{"formula": "krypton", "sg": "Fm-3m, #225", "case": "at 6 GPa", "xc": "rVV10", "calculated VBM–CBM gap [eV]": 7.3, "observed": "Kr (solid, Fm-3m) at ambient pressure: band gap 11.6 eV (single crystal)"}
{"formula": "Bi3O", "sg": "P6_3/mcm, #193", "xc": "HSE12s+SOC", "calculated VBM–CBM gap [eV]": 0.0}
{"formula": "Y2Co4Si3P", "sg": "P4mm", "case": "spins alternating (100) planes", "xc": "DFT-HSE06", "calculated VBM–CBM gap [eV]": 0.0}
{"formula": "Li2Al2SeS3", "sg": "P1, #1", "xc": "optB88-vdW", "calculated VBM–CBM gap [eV]": 3.4}
{"formula": "Gd3NbO7", "sg": "C2221", "case": "at 15 GPa", "xc": "DFT-HSE06", "calculated VBM–CBM gap [eV]": 4.0}
{"formula": "C13H6F3I2N", "sg": "P2_12_12_1, #19", "case": "at 6 GPa", "xc": "B1WC", "calculated VBM–CBM gap [eV]": 2.6}
{"formula": "BaWO4", "sg": "I41/amd", "xc": "DD-r²SCANH", "calculated VBM–CBM gap [eV]": 7.8}
{"formula": "KSc2NbO6", "sg": "C2/m, #12", "xc": "MS2", "calculated VBM–CBM gap [eV]": 3.6}
{"formula": "ClI", "sg": "P2_1/c, #14", "xc": "vdW-DF", "calculated VBM–CBM gap [eV]": 0.0}
{"formula": "La2LuScO6", "sg": "P-6m2, #187", "xc": "DFT-PBEsol", "calculated VBM–CBM gap [eV]": 1.6}
{"formula": "moly disulfide", "sg": "P-6m2, #187", "case": "at 2 GPa", "xc": "evGW0@PBEsol", "calculated VBM–CBM gap [eV]": 1.3}
{"formula": "SeOCl2", "sg": "Pca2_1, #29", "xc": "DFT (LDA)", "calculated VBM–CBM gap [eV]": 3.3}
{"formula": "InTlF6", "sg": "R-3, #148", "xc": "TM", "calculated VBM–CBM gap [eV]": 3.0}
{"formula": "TaNbVWTe8", "sg": "Cm, #8", "case": "+4.5% biaxial strain in the (100) plane", "xc": "DFT-HSE06", "calculated VBM–CBM gap [eV]": 0.0}
{"formula": "C18H10F3NO6S4", "sg": "P-1, #2", "case": "at 2 GPa", "xc": "DFT (LDA)", "calculated VBM–CBM gap [eV]": 0.8}
{"formula": "In7Te10", "sg": "R32, #155", "xc": "evGW0@PBEsol", "calculated VBM–CBM gap [eV]": 1.8}